HISS+SOC gives Nb3HfCN3 (P3m1) a computed band gap of 0.0 eV.

HSE12 predicts that InAl2N3 (P-3m1) (+1.6% uniaxial strain along [11-20], other dimensions held) has a computed band gap of 4.0 eV.

PBEsol gives NbIrRhPt (Pmmm) a computed band gap of 0.0 eV.

sX-LDA gives LaY2Si6 (lanthanum yttrium silicide) (R-3m) a computed band gap of 0.0 eV.

HSE06 predicts that the Mn-Pd-In compound MnPd2In (Fm-3m) (+0.75% biaxial strain in the (001) plane) has a computed band gap of 0.0 eV.

HSE03 gives LiCd2GaS4 (I-42m) (-1.5% biaxial strain in the (001) plane) a computed band gap of 2.8 eV.

r2SCAN+D3(BJ) gives SrCaBi4O8 (strontium calcium bismuth oxide) (Cm) a computed band gap of 3.1 eV.

HSE06 predicts that Zr3TiSe8 (Cm) has a computed band gap of 1.2 eV.

PBEsol gives La3GaO (lanthanum gallium oxide) (P4/mmm) a computed band gap of 0.0 eV.

HISS+SOC predicts that Au3Ga2B (gold gallium boride) (Pmm2) (on the lattice of Ir3Ga2B) has a computed band gap of 0.0 eV.

r²SCAN predicts that the Mo-Ni-Al compound MoNi2Al (P4/mmm) has a computed band gap of 0.0 eV.

DD-RSH-CAM gives TaAg3SSe3 (R3m) (-1.5% biaxial strain in the (0001) plane) a computed band gap of 3.2 eV.

HSE12s gives Hf2GeN (P63/mmc) a computed band gap of 0.0 eV.

HSE06 predicts that Ag2MgGeO4 (I-4) has a computed band gap of 2.0 eV.

optB88-vdW gives the V-Mn-Al compound VMnAl (I4mm) a computed band gap of 0.0 eV.

B3PW91 gives KNa2As (potassium sodium arsenide) (Fm-3m) a computed band gap of 1.8 eV.